formula	system	theory	remark	result
isolated slab with 6 metal-atom layers built from bulk P21/c Hf0.5Zr0.5O2 in the (-111) orientation	Hf and Zr in alternate planes, with 2 H2O taken up on each face, doped with 1 Ge for Hf per 44 Å² cell, dopants in the middle layers	one-shot HSE06 on r2SCAN+rVV10 orbitals and geometries	not checked against measurements	Ge dopant formation energy with rutile GeO2 as source and monoclinic HfO2 as sink 1.137 eV per Ge
t-ZrO2 (101) slab in vacuum (P42/nmc, 6 cation layers)	indexed on a 3.6 × 3.6 × 5.2 Å cell, with 2 H2O taken up on each face, doped with 1 Ge for Zr per 45 Å² cell, dopants in the second cation layer	one-shot HSE06 on r2SCAN+rVV10 orbitals and geometries	not checked against measurements	Ge dopant formation energy with rutile GeO2 as source and monoclinic ZrO2 as sink -0.029 eV per Ge